PdNiGe (P4/nmm): calculated and measured properties

### Lattice constant c
| source | value | notes |
|---|---|---|
| r²SCAN | 6.214 Å | calculated |
| GGA-PBE | 6.297 Å | calculated |
| GGA-PBEsol | 6.21 Å | calculated |
| expt. | 6.272 Å | PbFCl type, X-ray diffraction |

### Lattice constant a
| source | value | notes |
|---|---|---|
| r²SCAN | 3.61 Å | calculated |
| GGA-PBE | 3.64 Å | calculated |
| GGA-PBEsol | 3.583 Å | calculated |
| expt. | 3.595 Å | PbFCl type, X-ray diffraction |

### Density
| source | value | notes |
|---|---|---|
| GGA-PBEsol | 9.883 g/cm³ | calculated |
| r²SCAN | 9.75 g/cm³ | calculated |
| GGA-PBE | 9.459 g/cm³ | calculated |
| expt. | 9.74 g/cm³ | PbFCl type, X-ray density, X-ray diffraction |